First-principles data

[r2SCAN+rVV10] TlHg2TaO6 [R-3, rhombohedral], (10-14) facet: surface energy = 1.01 J/m²
[r2SCAN meta-GGA] CaTc4Al8 [I4/mmm, tetragonal]: density = 5.11 g/cm³, energy above competing phases = 72 meV/atom, cohesive energy = 4.71 eV/atom, states at Fermi level = 0.47 per eV per atom
[r2SCAN meta-GGA] TlAlO2 [Ima2, orthorhombic]: net moment = 0.00 μB per atom
[r2SCAN meta-GGA] PtRhF5 [Imma, orthorhombic]: density = 6.04 g/cm³, cohesive energy = 3.71 eV/atom
[r2SCAN+U] K4FeCrO8 [P21/m, monoclinic], neutral V_O: change of the net moment by a vacancy = 0.00 μB
[DFT (PBEsol)] Ba2Sc2O5 [Ima2, orthorhombic], compare: mixture: volume in PBEsol = 15.94 Å³ per atom, formation energy in PBEsol = -3.223 eV per atom
[r2SCAN+rVV10] antiperovskite La3SnN: net moment = 0.00 μB per atom
[r2SCAN meta-GGA] chlorargyrite (silver monochloride): energy of formation = -0.64 eV per atom [measured: formation enthalpy -127.07 kJ/mol (cerargyrite, 298 K)]
[r2SCAN meta-GGA] Li3Sr3Zn2P2 [R3m, rhombohedral]: density = 3.42 g/cm³, cohesive energy = 2.71 eV/atom
[HSE06 hybrid DFT] Mg2GeS4 [Fd-3m, cubic]: computed least direct gap = 1.25 eV
[r2SCAN+rVV10] YAsO3 [P21/c, monoclinic]: volume = 14.4 Å³ per atom
[r2SCAN+rVV10] AcPt2Pb [Pmma, orthorhombic] (remark: metallic, and in good metals electrons carry most of the heat): Debye mean of the sound speeds = 1.64 km/s, highest sound speed in any direction = 3.41 km/s, lowest sound speed in any direction = 1.07 km/s, acoustic impedance of a polycrystal = 42.6 MRayl, least lattice thermal conductivity at 300 K by Cahill's model = 0.39 W/(m K)